Computed values

- La2O2(CN2) (space group P-3m1), (01-11) surface, ending in O over N: DFT-r2SCAN displacement of surface oxygen atoms away from the middle of the slab -0.14 Å
- potassium gold phosphide (K₅AuP₂) (space group P6₃/mmc, No. 194), (101̄1) face, outermost layer K, subsurface K, K and KP: r2SCAN+rVV10 displacement of surface potassium atoms away from the middle of the slab 0.12 Å
- patronite vanadium tetrasulphide (space group C2/c, No. 15), (111̄) face, outermost layer 2 S, subsurface S: r2SCAN+rVV10 displacement of surface sulfur atoms away from the middle of the slab 0.01 Å
- Ag2CdSnS4 (space group Pc), (010) surface, ending in AgCdS2 over SnS: r2SCAN+rVV10 displacement of surface cadmium atoms away from the middle of the slab -0.70 Å, displacement of surface silver atoms away from the middle of the slab -0.65 Å